DFT results

When B on Si's site next to interstitial H in 4H-SiC (P63mc) (4H polytype, charge 0, on the Si site with 4 C at 1.89 to 1.90 Å) is calculated with DFT-r2SCAN, the Bader charge of C (mean over 3 atoms 1.9 Å from the defect's centre, the lower in value of 2 sorts there) is -2.60 e, the Bader charge of C (one atom 1.9 Å from the defect's centre, the higher in value of 2 sorts there) is -2.03 e, the Bader charge of Si (mean over 3 atoms 2.9 Å from the defect's centre) is 2.76 e, the Bader charge of Si (mean over 4 atoms 3.0 Å from the defect's centre) is 2.71 e, the Bader charge of Si (mean over 3 atoms 3.3 Å from the defect's centre) is 2.73 e and the Bader charge of C (mean over 2 atoms 4.8 Å from the defect's centre) is -2.72 e.

When an O vacancy with 2 Al in place of Hf and Zr beside it near the interface of orthorhombic Hf0.5Zr0.5O2(100) on amorphous SiO2 (0.3 Å into the orthorhombic Hf0.5Zr0.5O2 from interface 1) is calculated with DFT-HSE06 (remark: one site in one model; one charge is only metastable; this method missed its lab check), the transition level above valence band of orthorhombic Hf0.5Zr0.5O2 (0/-1) is 5.75 eV.